{"compound": "GaAgV2", "space_group": "No. 123", "method": "r2SCAN+SOC", "density of states within about 0.2 eV of the Fermi level [states/eV per atom]": 0.864, "mean Fermi velocity [10⁵ m/s]": 3.302}
{"compound": "SnAuSb", "space_group": "No. 156", "method": "LDA", "density of states within about 0.2 eV of the Fermi level [states/eV per atom]": 0.428, "mean Fermi velocity [10⁵ m/s]": 11.38}
{"compound": "ZnNi4La2Ge3", "space_group": "No. 115", "system": "on the lattice of La2Rh4ZnGe3", "method": "r²SCAN", "density of states within about 0.2 eV of the Fermi level [states/eV per atom]": 0.706}
{"compound": "NbTi2ZrN4", "space_group": "No. 160", "system": "on the lattice of ZrTi2VN4", "method": "HSE", "density of states within about 0.2 eV of the Fermi level [states/eV per atom]": 0.315}
{"compound": "InGaNBi", "space_group": "No. 156", "method": "r²SCAN", "density of states within about 0.2 eV of the Fermi level [states/eV per atom]": 0.201}
{"compound": "AgAuPtY", "space_group": "No. 119", "system": "+0.5% uniaxial strain along [001]", "method": "GGA-PBEsol", "density of states within about 0.2 eV of the Fermi level [states/eV per atom]": 0.341, "mean Fermi velocity [10⁵ m/s]": 5.955, "energy relative to the unstrained cell [meV/atom]": 0.130, "uniaxial stress, positive in tension [GPa]": 0.594}
{"compound": "Al2Cu2MgBa", "space_group": "No. 164", "method": "LDA", "density of states within about 0.2 eV of the Fermi level [states/eV per atom]": 0.512}
{"compound": "PtNiMnSc", "space_group": "No. 216", "method": "MS2", "density of states within about 0.2 eV of the Fermi level [states/eV per atom]": 0.701, "mean Fermi velocity [10⁵ m/s]": 4.602, "spin polarisation near the Fermi level [%]": -26.60, "largest spin moment on one atom [μB]": 4.035}
{"compound": "SnNi2Ba2SbGe4", "space_group": "No. 38", "method": "HSE", "density of states within about 0.2 eV of the Fermi level [states/eV per atom]": 0.298}
{"compound": "Pd6ZrSb", "space_group": "No. 123", "method": "HSE", "density of states within about 0.2 eV of the Fermi level [states/eV per atom]": 0.377}
{"compound": "Zn3AuPd2", "space_group": "No. 123", "method": "GGA-PBEsol", "density of states within about 0.2 eV of the Fermi level [states/eV per atom]": 0.275}
{"compound": "kotulskite (PdTe)", "space_group": "P63/mmc", "system": "-1.5% uniaxial strain along [0001]", "method": "r²SCAN", "density of states within about 0.2 eV of the Fermi level [states/eV per atom]": 0.509, "mean Fermi velocity [10⁵ m/s]": 5.868, "energy relative to the unstrained cell [meV/atom]": 1.488, "uniaxial stress, positive in tension [GPa]": -1.552}
{"compound": "AlPt4Ti", "space_group": "No. 65", "method": "GGA-PBEsol", "density of states within about 0.2 eV of the Fermi level [states/eV per atom]": 0.441}
{"compound": "SnSeTe", "space_group": "No. 164", "method": "rVV10", "density of states within about 0.2 eV of the Fermi level [states/eV per atom]": 0.664}
{"compound": "RuCaBa2O6", "space_group": "No. 87", "method": "GGA-PBEsol", "remark": "not the ground state", "density of states within about 0.2 eV of the Fermi level [states/eV per atom]": 0.528, "spin polarisation near the Fermi level [%]": 80.58, "shear modulus (Hill average) [GPa]": 40.81, "Young's modulus (Hill average) [GPa]": 110.1, "elastic constant C11 [GPa]": 192.1, "elastic constant C12 [GPa]": 94.71}
{"compound": "Co2RuNb", "space_group": "No. 123", "system": "on the lattice of VRuCo2", "method": "LDA (VWN)", "density of states within about 0.2 eV of the Fermi level [states/eV per atom]": 0.907, "mean Fermi velocity [10⁵ m/s]": 3.734, "largest spin moment on one atom [μB]": 0.000}
{"compound": "1T-PdSe2", "system": "-1% uniaxial strain along [0001]", "method": "GGA-PBEsol", "density of states within about 0.2 eV of the Fermi level [states/eV per atom]": 0.415, "mean Fermi velocity [10⁵ m/s]": 5.833, "energy relative to the unstrained cell [meV/atom]": 0.392, "uniaxial stress, positive in tension [GPa]": -0.628}
{"compound": "ZnCuRu2", "space_group": "No. 99", "method": "HSE", "density of states within about 0.2 eV of the Fermi level [states/eV per atom]": 0.370, "mean Fermi velocity [10⁵ m/s]": 5.830, "shear modulus (Hill average) [GPa]": 107.8, "Young's modulus (Hill average) [GPa]": 272.7, "elastic constant C11 [GPa]": 369.8, "elastic constant C12 [GPa]": 99.91}
{"compound": "CrWHf4", "space_group": "No. 123", "method": "SCAN+rVV10", "density of states within about 0.2 eV of the Fermi level [states/eV per atom]": 1.309, "spin polarisation near the Fermi level [%]": -0.33, "largest spin moment on one atom [μB]": 3.067}
{"compound": "PtPdEu2Ge6", "space_group": "No. 38", "method": "optB86b-vdW+U+SOC", "density of states within about 0.2 eV of the Fermi level [states/eV per atom]": 0.325, "largest spin moment on one atom [μB]": 6.689, "largest orbital moment on one atom, in size [μB]": 0.035}
{"compound": "SnInCu6", "space_group": "No. 187", "system": "on the lattice of Ni6InSn", "method": "r²SCAN", "density of states within about 0.2 eV of the Fermi level [states/eV per atom]": 0.271}
{"compound": "V3Zr3SiAs2", "space_group": "No. 189", "system": "on the lattice of Zr3Ti3SiAs2", "method": "AM05", "density of states within about 0.2 eV of the Fermi level [states/eV per atom]": 0.798, "spin polarisation near the Fermi level [%]": 50.58, "largest spin moment on one atom [μB]": 0.995}
{"compound": "PdAu", "space_group": "No. 187", "method": "r²SCAN", "density of states within about 0.2 eV of the Fermi level [states/eV per atom]": 0.582, "mean Fermi velocity [10⁵ m/s]": 5.523, "Drude plasma energy (mean over directions) [eV]": 5.832, "Drude plasma energy (in the basal plane) [eV]": 6.195, "Drude plasma energy (along c) [eV]": 5.026, "resistivity times mean free path, ρλ (mean over directions) [10⁻¹⁶ Ω m²]": 9.475}
{"compound": "antiperovskite Lu3AlC", "space_group": "Pm-3m", "method": "r²SCAN", "density of states within about 0.2 eV of the Fermi level [states/eV per atom]": 0.123}
{"compound": "PtRuSc2", "space_group": "No. 123", "system": "+2% biaxial strain in the (100) plane", "method": "r²SCAN", "remark": "doubtful", "density of states within about 0.2 eV of the Fermi level [states/eV per atom]": 0.217, "mean Fermi velocity [10⁵ m/s]": 5.610}
{"compound": "FeSi2", "space_group": "No. 225", "system": "+1.2% biaxial strain in the (001) plane", "method": "r²SCAN", "density of states within about 0.2 eV of the Fermi level [states/eV per atom]": 0.839, "mean Fermi velocity [10⁵ m/s]": 4.248, "energy relative to the unstrained cell [meV/atom]": 1.108, "mean in-plane stress, positive in tension [GPa]": 1.523}
{"compound": "Ga3AsBi2", "space_group": "No. 119", "method": "GGA-PBEsol", "density of states within about 0.2 eV of the Fermi level [states/eV per atom]": 0.089}
{"compound": "CsCl-type CoSi", "space_group": "No. 221", "system": "+6.75% shear strain between [001] and [110]", "method": "GGA-PBEsol", "density of states within about 0.2 eV of the Fermi level [states/eV per atom]": 0.887, "mean Fermi velocity [10⁵ m/s]": 2.532, "spin polarisation near the Fermi level [%]": -54.44, "largest spin moment on one atom [μB]": 0.474, "energy relative to the unstrained cell [meV/atom]": 12.46, "shear stress [GPa]": 5.998}
{"compound": "PdRh5", "space_group": "No. 123", "method": "GGA-PBEsol", "density of states within about 0.2 eV of the Fermi level [states/eV per atom]": 1.439, "Drude plasma energy (mean over directions) [eV]": 7.910, "Drude plasma energy (in the basal plane) [eV]": 8.164, "Drude plasma energy (along c) [eV]": 7.377, "resistivity times mean free path, ρλ (mean over directions) [10⁻¹⁶ Ω m²]": 4.021, "resistivity times mean free path, ρλ (in the basal plane) [10⁻¹⁶ Ω m²]": 3.740}
{"compound": "Zr2Ru3PdSi3", "space_group": "Amm2", "method": "HSE12", "density of states within about 0.2 eV of the Fermi level [states/eV per atom]": 0.413}
{"compound": "Pd3V", "space_group": "No. 221", "method": "LAK", "remark": "not the ground state", "density of states within about 0.2 eV of the Fermi level [states/eV per atom]": 1.212, "mean Fermi velocity [10⁵ m/s]": 2.577, "spin polarisation near the Fermi level [%]": 77.25, "largest spin moment on one atom [μB]": 1.739}
{"compound": "W3MoN4", "space_group": "No. 38", "method": "GGA-PBEsol", "density of states within about 0.2 eV of the Fermi level [states/eV per atom]": 0.503, "shear modulus (Hill average) [GPa]": 176.5, "Young's modulus (Hill average) [GPa]": 460.8, "Poisson's ratio (Hill average)": 0.305, "longitudinal speed of sound in a polycrystal [km/s]": 6.578, "transverse speed of sound in a polycrystal [km/s]": 3.482}